ordered W0.5Mo0.5SSe, Cl(Se) in a sheet, doped with 12.5% chlorine, biaxially strained in-plane by +2.25% by DFT (PBEsol) (remark: doubtful) → workfunction 4.11 eV
AgAl4 (space group C2/m), (100) surface, 4.1 Å film by DFT (PBEsol) → workfunction 4.06 eV
Sb2Se3, I substituting for Se (site 1 of 3) in a sheet, 16.7% I by WC (remark: doubtful) → workfunction 4.31 eV
ZrTa2C3 (space group Pmmn, No. 59), (010)-oriented surface, 4.6-Å-thick slab by r2SCAN meta-GGA → workfunction 3.06 eV